Task: estimate the transition-state theory on r2SCAN+rVV10 result for the reaction NH2* + H2O2 → OOH* + NH3 (surface group's replacement) on AlN(10-10) slab whose top Al atoms each carry one NH2 and whose top N atoms each carry one H (simulation cell of area 0.93 nm²) (remark: not checked against measurements; other bonds change too).
Answer: log10 of the reaction rate per free site (s⁻¹) from the gas phase at 1 Torr and 100 °C 0.6, log10 of the reaction rate per free site (s⁻¹) from the gas phase at 1 Torr and 200 °C 0.6, log10 of the reaction rate per free site (s⁻¹) from the gas phase at 1 Torr and 300 °C 0.6, log10 of the reaction rate per free site (s⁻¹) from the gas phase at 1 Torr and 400 °C 0.6, common logarithm of the rate coefficient in s⁻¹ for reaction from the adsorbed state at T = 100 °C 1.1 and common logarithm of the rate coefficient in s⁻¹ for reaction from the adsorbed state at T = 200 °C 3.4

Q: What does transition-state theory on HSE06-D3(BJ)//r2SCAN+rVV10 give for the reaction O-Sn(NMe2)3* + H2O → O-Sn(NMe2)2(OH)* + HNMe2 (co-reactant's ligand exchange; following O-H* + Sn(NMe2)4 → O-Sn(NMe2)3* + HNMe2; the grafted Sn is bonded to two O of the surface) on hydroxylated (-111) surface of monoclinic HfO2, bearing 2.3 terminal and 2.3 bridging OH groups per square nanometre (surface supercell of 1.31 nm²) (remark: r2SCAN+rVV10 missed its lab check on barriers; a higher saddle may lie on the way; the barrier may be largely the molecule's release from another site)?
A: The log10 of the reaction rate per free site in s⁻¹ from the gas at 1 Torr and 300 °C is 1.1, the log10 of the reaction rate per free site in s⁻¹ from the gas at 1 Torr and 400 °C is 1.3, the log10 of the rate coefficient in s⁻¹ for crossing the barrier out of the adsorbed state at 100 °C is -4.5, the log10 of the rate coefficient in s⁻¹ for crossing the barrier out of the adsorbed state at 200 °C is -0.6, the log10 of the rate coefficient in s⁻¹ for crossing the barrier out of the adsorbed state at 300 °C is 1.9 and the log10 of the rate coefficient in s⁻¹ for crossing the barrier out of the adsorbed state at 400 °C is 3.7.

Q: What does transition-state theory on rev-vdW-DF2//r2SCAN+rVV10 give for the etch step (*O)SiF3 + HCl(g) → *OH + SiClF3(g) (HCl breaking the last Si-O back bond; once the site has reacted with 2 HF) on a-SiO2 slab carrying 1.4 free OH per nm² of surface (surface Si with pre-reaction bonds to F of 1.56, 1.57 and 1.58 Å and to O of 1.59 Å, of which the 1.59 Å one breaks, lateral cell area 1.45 nm²) (remark: r2SCAN+rVV10 missed its lab check on barriers; one patch of a glass that a learned potential made; one site of one small amorphous model; the surface is metastable, as it has a lower form)?
A: The log10 of the reaction rate per free site in s⁻¹ from the gas phase at 1 Torr and 25 °C is -13.4, the log10 of the reaction rate per free site in s⁻¹ from the gas phase at 1 Torr and 250 °C is -6.9, the log10 of the reaction rate per free site in s⁻¹ from the gas phase at 1 Torr and 600 °C is -3.3, the common logarithm of the rate coefficient in s⁻¹ for crossing the barrier from the adsorbed state at 25 °C is -9.2, the common logarithm of the rate coefficient in s⁻¹ for crossing the barrier from the adsorbed state at 250 °C is -0.3 and the common logarithm of the rate coefficient in s⁻¹ for crossing the barrier from the adsorbed state at 600 °C is 4.5.

Task: estimate the transition-state theory on HSE06-D3(BJ)//r2SCAN+rVV10 result for the etch step (*Si)2(*SiH)Si(NH2) + HBr(g) → (*Si)2SiBr(NH2) + *SiH2 (HBr breaking the Si-Si dimer bond) on (NH2 + H)/Si(100)-(2×1) (one pair on each dimer, every NH2 on the same side of the row) (in-plane cell area of 1.18 nm²) (remark: r2SCAN+rVV10 missed its lab check on barriers; a higher saddle may lie on the way).
Answer: log10 of the reaction rate per free site in s⁻¹ from the gas phase at 1 Torr and 250 °C -1.2 and log10 of the reaction rate per free site in s⁻¹ from the gas phase at 1 Torr and 600 °C 0.6